First-principles data

According to hybrid DFT (HSE06), a complex of a native oxygen interstitial and hafnium-site titanium in polar orthorhombic HfO2 [Pca21, #29] (charge -1, spin 1/2, about C1 symmetry, nucleus: O with 3 Hf at 2.06 to 2.15 Å, 2.44 Å from the atom with the most spin) (remark: this charge is never the stable one; the electron may be partly the host's own) has a ¹⁷O hyperfine coupling (A_xx + A_yy + A_zz)/3 of -7.59 MHz, a uniaxial hyperfine constant b of the oxygen-17 nucleus (A∥ = a + 2b) of -6.37 MHz, an eQV_zz/h at the ¹⁷O nucleus of 2.01 MHz, an asymmetry parameter of the electric-field-gradient (EFG) tensor of 0.21, a net unpaired spin inside the atomic Voronoi polyhedron of 0.034 electrons and an atomic s spin population ρ_s (PAW sphere) of 0.001 electrons.